r²SCAN+rVV10 predicts that C₁₆H₂₀O₂ (P-1) has an E(VB) − E(VB−1) of 1.12 eV.

r2SCAN meta-GGA gives TiMgCu₂Se₄ (I-42m) an E(VB) − E(VB−1) of 0.00 eV.

r²SCAN+rVV10 gives C₁₂H₂₀OS₄ (P-1) an E(VB) − E(VB−1) of 0.00 eV.

r2SCAN meta-GGA gives VMgKO₄ (R-3) an E(VB) − E(VB−1) of 0.00 eV.

r²SCAN+rVV10 predicts that MoRbCsS₄ (P2₁/m) has an E(VB) − E(VB−1) of 0.00 eV.

r2SCAN meta-GGA gives MgSrSF₂ (P4mm) an E(VB) − E(VB−1) of 0.00 eV.

r²SCAN+rVV10 gives C₂₀H₁₆Cl₂O₄S₂ (P-1) an E(VB) − E(VB−1) of 0.09 eV.

r2SCAN meta-GGA predicts that HgAgPS₄ (Pc) has an E(VB) − E(VB−1) of 0.29 eV.

r²SCAN+rVV10 predicts that Ga₂HgBr₈ (C2/m) has an E(VB) − E(VB−1) of 0.00 eV.

r²SCAN+rVV10 predicts that C₃H₅ClN₄O₄ (P2₁/c) has an E(VB) − E(VB−1) of 0.00 eV.

r2SCAN meta-GGA gives GaScCa₂Se₅ (Cmc2₁) an E(VB) − E(VB−1) of 0.01 eV.

r2SCAN meta-GGA predicts that UBeCsN₃ (P2₁/m) has an E(VB) − E(VB−1) of 0.37 eV.